Calculated properties

When a P-for-Ge substitution (P_Ge) in Ti₄GeC₃ (space group P-43m) (1 out of 4) is calculated with DFT-PBE, the substitution energy is -2.42 eV.
We ran DFT (LDA) on Br substituting for Se (site 2 of 3) in PtSeTe (space group Cm) (1 in 9) (remark: doubtful: it includes the strain energy of another functional's geometry) and found that its substitution energy is 0.23 eV.